Simulation summary

At the r²SCAN level, Ti3Pd4In2 (C2/m, monoclinic) shows a formation energy from the elements of -0.56 eV/atom. At the r²SCAN level, Sm3InS6 (Pnnm) shows a formation energy from the elements of -2.01 eV/atom. According to r²SCAN, PbFePtO6 (P-3) has a formation energy from the elements of -1.00 eV/atom. According to r²SCAN, NaHg2O2Cl (P6222) has a formation energy from the elements of -0.97 eV/atom. According to r²SCAN, Ag6ClF5 (C2/m) has a formation energy from the elements of -1.07 eV/atom. According to r²SCAN, Cs2RbCu2F7 (I4/mmm) has a formation energy from the elements of -2.44 eV/atom. According to r²SCAN, PdAg4Zn5 (P4/mmm, tetragonal) has a formation energy from the elements of -0.14 eV/atom. At the r²SCAN level, TiPdIn2 (Cmcm, orthorhombic) shows a formation energy from the elements of -0.29 eV/atom.